{"compound": "Si(100)-(2×1):H with one H per dimer atom", "system": "reaction Si-H* + SiH3Cl → Si-SiH3* + HCl, A = 1.18 nm² per cell", "method": "ωB97M-V//r2SCAN+rVV10 with a CCSD(T) cluster correction", "remark": "r2SCAN+rVV10 missed its lab check on barriers", "ETS relative to the separated reactants [eV]": 1.73}